ωB97M-V//ωB97X-D3(BJ) run on gas-phase dissociation InMe(dmae)⁻ → In(dmae) + CH3⁻, dmae: 2-dimethylaminoethoxo (remark: not checked against measurements) finished: dissociation energy at 0 K = 2.08 eV
ωB97M-V//ωB97X-D3(BJ) run on gas-phase unimolecular decomposition of the BCl2(OH2) cation to BCl(OH2) + Cl⁺ (remark: not checked against measurements; a ligand is only loosely held, with no true bond) finished: dissociation energy at 0 K = 11.05 eV
ωB97M-V//ωB97X-D3(BJ) run on gas-phase dissociation Si(CH2Ph)F3⁺ → Si(CH2Ph)F2 + F⁺ (remark: not checked against measurements) finished: dissociation energy at 0 K = 15.70 eV
ωB97M-V//ωB97X-D3(BJ) run on the gas-phase dissociation WO2(OMe)⁻ → WO2⁻ + OCH3 (remark: not checked against measurements) finished: dissociation energy at 0 K = 4.77 eV
ωB97M-V//ωB97X-D3(BJ) run on gas-phase dissociation AsH(iPr)⁻ → As(iPr)⁻ + H (remark: not checked against measurements) finished: dissociation energy at 0 K = 3.09 eV
ωB97M-V//ωB97X-D3(BJ) run on the gas-phase dissociation GeCl2(OH2)⁺ → GeCl2⁺ + H2O (remark: not checked against measurements) finished: dissociation energy at 0 K = 1.55 eV
ωB97M-V//ωB97X-D3(BJ) run on gas-phase dissociation Ge(CH2tBu)Cl3⁻ → GeCl3 + CH2tBu⁻ (remark: not checked against measurements) finished: dissociation energy at 0 K = 4.42 eV
ωB97M-V//ωB97X-D3(BJ) run on gas-phase dissociation Ti(NEt2)⁺ (rearranged) → Ti⁺ + NEt2 (remark: not checked against measurements; unsure, as CCSD(T) disagrees) finished: dissociation energy at 0 K = 3.80 eV
ωB97M-V//ωB97X-D3(BJ) run on the gas-phase dissociation Si(nPr)(OMe)3⁺ → Si(nPr)(OMe)2 + OCH3⁺ (rearranged) (remark: not checked against measurements) finished: dissociation energy at 0 K = 3.51 eV
ωB97M-V//ωB97X-D3(BJ) run on breakup of the free negative ion ClOF⁻ into ClF and O⁻ fragments (remark: not checked against measurements) finished: dissociation energy at 0 K = 3.18 eV
ωB97M-V//ωB97X-D3(BJ) run on gas-phase dissociation MoCl(PMe3)⁻ → MoCl⁻ + PMe3 (remark: not checked against measurements; a ground state's spin is unsure) finished: dissociation energy at 0 K = 0.95 eV
ωB97M-V//ωB97X-D3(BJ) run on gas-phase dissociation SiCl3(OMe)⁺ → SiCl2(OMe) + Cl⁺ (remark: not checked against measurements) finished: dissociation energy at 0 K = 7.28 eV
ωB97M-V//ωB97X-D3(BJ) run on the gas-phase dissociation ZnCl(OSiH3)⁺ → ZnCl⁺ + SiH3O (remark: not checked against measurements) finished: dissociation energy at 0 K = 2.89 eV
ωB97M-V//ωB97X-D3(BJ) run on the gas-phase dissociation GaMe(CF3)⁺ → Ga(CF3)⁺ + CH3 (remark: not checked against measurements) finished: dissociation energy at 0 K = 2.80 eV
ωB97M-V//ωB97X-D3(BJ) run on the gas-phase dissociation InHEt2⁺ → InEt2 + H⁺ (remark: not checked against measurements) finished: dissociation energy at 0 K = 8.69 eV
ωB97M-V//ωB97X-D3(BJ) run on the gas-phase dissociation ZnMeCl⁻ → ZnCl⁻ + CH3 (remark: not checked against measurements) finished: dissociation energy at 0 K = 1.22 eV